Simulation summary

[MACE-MPA-0 (machine-learned potential)] ZrIr2Ga (I4/mmm, tetragonal): lowest zone-centre optic mode frequency (negative when imaginary) = 86.48 cm⁻¹
[HSE12s+SOC] Sr3InO (Pm-3m): N(E) within ~0.2 eV of E_F = 0.711 states/eV per atom
[r²SCAN] ZrTaNb2Ge2 (P4mm, tetragonal): N(E) within ~0.4 eV of E_F = 0.385 states/eV per atom, highest Γ-point phonon frequency of the simulation cell = 311.0 cm⁻¹
[GGA-PBEsol] ZnMgO2 (Pmmn): highest Γ-point phonon frequency of the simulation cell = 527.3 cm⁻¹